When CaCo$_{4}$As$_{2}$ in P4$_{2}$/mnm is calculated with r²SCAN, the resistivity × MFP, worst axis is 21.3 ×10⁻¹⁶ Ω m² and the charge-current spin polarization P$_{j}$ is 48 %.
We ran r²SCAN on Mn$_{2}$NiSi in I$\bar{4}$m2 and found that its resistivity × MFP, worst axis is 22.0 ×10⁻¹⁶ Ω m² and its charge-current spin polarization P$_{j}$ is 18 %.